Computed values

Crystal & Symmetry & System & Method & Remark & Result \\
\hline
tetragonal Al2CoNi & P4/mmm, no. 123 & gold-for-nickel substitution, doped with 12.5% gold & vdW-DF-C09 & - & DOS near EF (about ±0.4 eV) 0.512 states/eV per atom; spin polarisation in the vicinity of the Fermi level 4.03 %; net spin magnetisation per cell 4.167 μ_B; largest local spin magnetic moment μ_spin 0.520 μ_B \\
cubic AuGeLi2 & F-43m, no. 216 & palladium-for-gold substitution, 1 in every 8 substituted & DFT-PBE & doubtful: the k-mesh, or the interpolation on it, may be too coarse & DOS near EF (about ±0.4 eV) 0.264 states/eV per atom \\